Calculated properties

rev-vdW-DF2 gives CH3CH2OH on Ir(111) with 2.9 preadsorbed CH2CHCH2 per nm² (1.03 nm² surface supercell) a r_max(C–H), adsorbate-internal bonds of 1.11 Å, a length of the C–C bond in the adsorbed state of 1.52 Å, an internal C-O bond length of the adsorbate of 1.43 Å and an internal O-H bond length of the adsorbate of 0.99 Å.